4-layer stack of GaSe in AbbA BccB AbbA BccB stacking, stacking listed bottom to top, anions in uppercase
functional: HSE06 on r2SCAN+rVV10 geometries
remark: not checked against measurements
theoretical band gap: 2.12 eV